Calculated properties

substrate-free ZrO2 film with a thickness of 8 cation layers, cut parallel to the (011) plane of the polar Pca21 crystal, c as the polar axis, uptake of 3 HF per surface in a 38 Å² cell; r2SCAN on r2SCAN+rVV10 geometries (remark: not checked against measurements; includes the effect of the field from its faces' net charge; the bare film is only metastable); energy change from the bare film (per HF taken up, negative if favorable) -1.961 eV
a free-standing (100) film of 6 cation layers cut from polar orthorhombic (Pca21) HfO2, polar axis c, with 2 × (O added as a peroxide) on each face per 25 Å² cell; r2SCAN+rVV10 (remark: not checked against measurements; the bare film is only metastable); energy change from the bare film (per O added as a peroxide, taking up O2, negative if favorable) 0.306 eV; change in ionisation energy from the bare film (from the bulk band edge, mean of both faces) 1.09 eV
a free-standing (001) film of 6 cation layers cut from polar orthorhombic (Pca21) Hf0.5Zr0.5O2, polar axis c, Hf and Zr in alternate planes, with 1 × (Cl⁻ added on the positive face and H⁺ added on the negative face) per 26 Å² cell; PBEsol on r2SCAN+rVV10 geometries (remark: not checked against measurements; rough, as the bare film leaves this phase); energy change from the bare film (per pair of charges put on the faces, taking up HCl, negative if favorable) -1.013 eV